DFT results

At the optB88-vdW level, In<sub>2</sub>S<sub>2</sub>Te (Immm) shows a ΔE<sub>f</sub> of -0.47 eV/atom.

At the LDA level, Pt<sub>2</sub>VSe<sub>4</sub>Te<sub>2</sub> (C2/m) (remark: doubtful: it includes the strain energy of another functional's geometry) shows a ΔE<sub>f</sub> of -0.35 eV/atom.

According to GGA-PBEsol, Ga<sub>7</sub>Ag (Fm-3m) has a ΔE<sub>f</sub> of 0.02 eV/atom.

At the r²SCAN level, Zn2MnI6 (P-31m) (remark: doubtful: it includes the strain energy of another functional's geometry) shows a ΔE<sub>f</sub> of -0.82 eV/atom.

At the OFR2 level, Sn2GeSi (P3m1) (remark: doubtful: it includes the strain energy of another functional's geometry) shows a ΔE<sub>f</sub> of 0.13 eV/atom.

At the GGA-PBEsol level, Ga<sub>3</sub>ScN<sub>3</sub>As (P3m1) shows a ΔE<sub>f</sub> of -0.57 eV/atom.

According to r²SCAN-L, RuNiCaSi<sub>2</sub> (I-4m2) has a ΔE<sub>f</sub> of -0.68 eV/atom.

At the HSE level, InGa2BAs3P (Cm) shows a ΔE<sub>f</sub> of -0.19 eV/atom.

According to SCAN, AgNiHf<sub>2</sub> (Fm-3m) (remark: doubtful: it includes the strain energy of another functional's geometry) has a ΔE<sub>f</sub> of -0.11 eV/atom.

According to vdW-DF2, Ag<sub>4</sub>Mg<sub>2</sub>La (I4/mmm) has a ΔE<sub>f</sub> of -0.34 eV/atom.

At the PET-OMat-S (machine-learned potential) level, Ni<sub>2</sub>SrAs<sub>2</sub> (P-3m1) shows a ΔE<sub>f</sub> of -0.56 eV/atom.

At the MACE-MPA-0 (machine-learned potential) level, ordered HgSe<sub>0.6</sub>Te<sub>0.4</sub> (R3m) shows a ΔE<sub>f</sub> of -0.20 eV/atom.

According to r²SCAN, Ga<sub>2</sub>RhRu (P4/mmm) has a ΔE<sub>f</sub> of -0.58 eV/atom.

At the r²SCAN level, BiLuSrBaO<sub>6</sub> (F-43m) shows a ΔE<sub>f</sub> of -2.64 eV/atom.

At the HSE level, Pb<sub>2</sub>CdAs<sub>2</sub> (R-3m) (remark: doubtful: it includes the strain energy of another functional's geometry) shows a ΔE<sub>f</sub> of -0.04 eV/atom.

At the GGA-PBEsol level, InAuZr (F-43m) shows a ΔE<sub>f</sub> of -0.53 eV/atom.